Calculated properties

Formula & Symmetry & Case & Theory & Surface energy γ of the (011) face with its energetically favored termination [J m-2] & Work function of the most stable (011) termination [eV] \\
\hline
PtAu$_{2}$ & P$\bar{3}$m1 & face: (0 1 1) & DFT (r2SCAN) & 0.88 & 5.26 \\